First-principles data

With r²SCAN+rVV10, we obtain for ZrSnO3 (R-3) a mean Bader charge (Zr) of 2.64 e, a mean Bader charge (Sn) of 1.40 e and a mean Bader charge (O) of -1.35 e.

With r2SCAN, we obtain for Pd2As2O7 (C2/m) a mean Bader charge (Pd) of 1.04 e, a mean Bader charge (As) of 2.85 e and a mean Bader charge (O) of -1.11 e.

With r2SCAN, we obtain for Ca2YSbO6 (R3, No. 146) a mean Bader charge (Ca) of 1.60 e, a mean Bader charge (Y) of 2.23 e, a mean Bader charge (Sb) of 3.05 e and a mean Bader charge (O) of -1.41 e.

With r2SCAN, we obtain for La2ThPN5 (I4/mcm, No. 140) a mean Bader charge (La) of 1.89 e, a mean Bader charge (Th) of 2.50 e, a mean Bader charge (P) of 3.50 e and a mean Bader charge (N) of -1.95 e.